r²SCAN run on Sc5Sb4S (Immm), under uniaxial strain of -2.4% in the [010] direction finished: a = 4.061 angstrom, unit-cell edge length b = 5.659 angstrom, unit-cell parameter c = 20.52 angstrom, ρ = 5.240 g/cc, nearest-neighbor distance averaged over all atoms = 2.807 angstrom, d_min(Sb–first shell) = 2.833 angstrom
PET-OMAD-S (machine-learned potential) run on GaAl4PAs4 (R3m) finished: atomic volume = 22.3 Å³/atom